[DFT (r2SCAN)] lithium chromate(V) (Li3CrO4) (#31): largest atomic moment = 0.77 μB, magnetisation = 0.14 T